{"formula": "Li5ReN4", "sg": "Pmmn", "xc": "DFT-HSE06", "computed Eg (direct) [eV]": 4.08}
{"formula": "Cu2CdB2O6", "sg": "P2_1/c", "xc": "derived from harmonic phonons (r2SCAN, with PBEsol's Born charges)", "harmonic vibrational heat capacity per unit volume at 298 K calculated with r2SCAN [MJ/(m³·K)]": 2.51}
{"formula": "In2Ta4O11", "sg": "R-3c", "xc": "DFT-r2SCAN", "atomic volume [Å³ per atom]": 12.6}
{"formula": "SbSeBr", "sg": "P3m1", "xc": "DFT-HSE06", "computed electronic band gap [eV]": 1.34, "observed": "SbSeBr (SbSI type, Pnma): band gap = 1.84 eV"}
{"formula": "zinc-blende CuBr", "xc": "r2SCAN, of the electrons alone", "optical anisotropy Δn": 0.000, "refractive index n": 2.264, "observed": "refractive index = 2.16 (zincblende, single crystal, at 535 nm, 298 K)"}
{"formula": "Sr3GeN", "sg": "Pm-3m", "xc": "DFT-r2SCAN", "flat-surface solar absorptance [%]": 71, "−ε1/ε2 at 633 nm": 0.00, "R(633 nm) [%]": 14}
{"formula": "LiNbMoO6", "sg": "Pc", "xc": "DFT-r2SCAN", "magnetization M [μ_B/atom]": 0.00}
{"formula": "LiIn2SbO6", "sg": "Pmn2_1", "xc": "the Bethe-Salpeter equation (on r2SCAN's bands)", "BSE binding energy of the lowest singlet exciton [eV]": 0.275, "energy difference ΔE between the first non-dark singlet state and the lowest singlet state [meV]": 0.000, "energy of the lowest singlet exciton relative to the lowest triplet [meV]": 25.8}
{"formula": "Tm6UO12", "sg": "R-3", "xc": "DFT-r2SCAN", "formation energy [eV per atom]": -3.93}
{"formula": "Li6HgBi", "sg": "R-3m", "case": "wavelength: 555, thickness: 10", "xc": "DFT-PBEsol", "smallest principal value of ħω_p [eV]": 4.76, "second-largest principal plasma energy ħω_p as a fraction of the largest": 0.98, "R(555 nm) [%]": 40, "−ε1/ε2 at 555 nm": 0.00, "CIE L*": 68, "CIELAB red–green component": -14}
{"formula": "BaCd2Sb2", "sg": "P-3m1", "xc": "r2SCAN+rVV10", "atomic volume [Å³ per atom]": 32.1}
{"formula": "Ra3SiO", "sg": "Pnma", "xc": "r2SCAN+rVV10", "magnetization M [μ_B/atom]": 0.00}
{"formula": "NdTaO4", "sg": "P2_1/c", "xc": "DFT-PBEsol", "density [g/cm^3]": 8.25}
{"formula": "Na2Al2O(BO3)2", "sg": "P-3m1", "xc": "DFT-HSE06", "formation energy [eV per atom]": -2.60}
{"formula": "TiTcSi4", "sg": "P4/mmm", "xc": "DFT-r2SCAN", "r2SCAN resistivity of a square wire of width 8 nm at room temperature [μΩ-cm]": 30.2}
{"formula": "Sn12As2P7", "sg": "P-3m1", "xc": "DFT-r2SCAN", "atomic volume [Å³ per atom]": 23.8}
{"formula": "Ba3Al2F12", "sg": "Pnnm", "xc": "DFT-r2SCAN", "density [g/cm^3]": 4.83, "energy relative to the most stable decomposition products [meV/atom]": -15, "energy of cohesion [eV per atom]": 5.51}
{"formula": "Sr2GaTaN4", "sg": "I-4", "xc": "DFT-PBE", "formation energy [eV per atom]": -0.87}
{"formula": "CaMg2Cd", "sg": "Cmcm", "xc": "DFT-r2SCAN", "density [g/cm^3]": 3.18, "energy of cohesion [eV per atom]": 1.83, "density of states at the Fermi level [per eV per atom]": 0.551}
{"formula": "CaTiF6", "sg": "R-3", "xc": "DFT-r2SCAN", "density [g/cm^3]": 2.51, "energy of cohesion [eV per atom]": 5.42}
{"formula": "Sr2Ca6P", "sg": "Fm-3m", "xc": "DFT-r2SCAN", "atomic volume [Å³ per atom]": 41.9}
{"formula": "K3AuHgC16", "sg": "P-6m2", "xc": "DFT-r2SCAN", "density [g/cm^3]": 3.63, "energy relative to the most stable decomposition products [meV/atom]": -8, "density of states at the Fermi level [per eV per atom]": 0.23}
{"formula": "CaMgP2", "sg": "R-3m", "xc": "r2SCAN, from the optical spectrum", "intraband plasma frequency [eV]": 3.57}
{"formula": "Nb4MoSb4", "sg": "I4/m", "xc": "DFT-r2SCAN", "formation energy [eV per atom]": -0.30}
{"formula": "KLiMnTe2", "sg": "I-4m2", "xc": "r2SCAN+rVV10", "maximum magnetic moment on an individual atom [μ_B]": 4.29, "magnetization [T]": 0.00, "energy of the lowest non-ferromagnetic order relative to the ferromagnetic state [meV per magnetic atom]": -90.9}
{"formula": "TlSb", "sg": "Pm-3m", "xc": "r2SCAN+rVV10, for the best-conducting or the mean polarisation", "first plasmon energy Ep (best-conducting or mean polarisation) [eV]": 11.54}
{"formula": "Na2MgGeS4", "sg": "Pc", "xc": "r2SCAN+rVV10", "density [g/cm^3]": 2.60, "energy of cohesion [eV per atom]": 3.70}
{"formula": "Y2MgCu2", "sg": "P4/mbm", "xc": "DFT-r2SCAN", "width of the photon-energy range with indefinite permittivity [eV]": 0.00, "CIE L*": 78, "CIELAB red–green component": 3, "b* value": 2, "smallest principal value of ħω_p [eV]": 3.93, "flat-surface solar absorptance [%]": 35}
{"formula": "NbRu3C", "sg": "Pm-3m", "xc": "r2SCAN, for the best-conducting or the mean polarisation", "first plasmon energy Ep (best-conducting or mean polarisation) [eV]": 10.32}
{"formula": "TeCl6", "sg": "R-3", "xc": "r2SCAN+D4", "atomic volume [Å³ per atom]": 27.9}
{"formula": "Mg2Au", "sg": "Pnma", "xc": "DFT-r2SCAN", "density [g/cm^3]": 7.16, "energy relative to the most stable decomposition products [meV/atom]": -9, "energy of cohesion [eV per atom]": 2.80, "density of states at the Fermi level [per eV per atom]": 0.34}
{"formula": "Cu2Sb", "sg": "I4/mmm", "xc": "phonons alone in PBEsol, at 300 K", "electron mean free path λ (300 K) [nm]": 9.0}